We ran r²SCAN on a neutral vacant Pt site (VPt) in Zn3PtBa [I4mm] (supercell size: 25 atoms, reference: pure elements) and found that its formation energy is 1.92 eV.
When W substituting for V in TiVMo6 [P4/mmm] (1 in 4) is calculated with r²SCAN+SOC, the density of states within about 0.4 eV of the Fermi level is 0.587 states/eV per atom.